[r²SCAN] Al solute at the Σ11 (113)/[11̄0] symmetrical tilt grain boundary of bcc Mo, one solute atom per 0.99 nm² (remark: only its sign was checked against measurements): Rice-Wang change in the work of separation per solute atom (negative if embrittling) (solute at its most stable site on either fracture surface) = -0.57 eV, change in the work of separation per area (solute at its most stable site on either fracture surface) = -0.09 J/m²